{"compound": "HfZr4TiSn2", "space_group": "C2/m", "method": "LDA", "electronic DOS in a window of about ±0.4 eV centered on the Fermi energy [states/eV per atom]": 1.283}
{"compound": "SrNiSO6", "space_group": "P312", "method": "HISS+SOC", "V/N [A^3/atom]": 11}